Calculated properties

VCu2 (Cmcm, no. 63) was studied in HSE06, where its volume equals 12.3 Å3/atom.

Within optB86b-vdW, TaW2Nb (Pm, no. 6) is found to have a volume of 16.7 Å3/atom.